{"compound": "zinc silicon nitride (ZnSiN₂)", "space_group": "R3m", "system": "-0.8% biaxial strain in the (0001) plane", "method": "PBE+D3(BJ)", "relative change in the (0001) interplanar spacing [%]": 0.400}
{"compound": "BaSb2O6", "space_group": "P-31m", "system": "-1.2% biaxial strain in the (11-20) plane", "method": "PET-MAD-S 1.6 (machine-learned potential)", "energy relative to the unstrained structure [meV per atom]": 1.980, "average in-plane stress (σ_xx + σ_yy)/2 (tensile > 0) [GPa]": -1.707}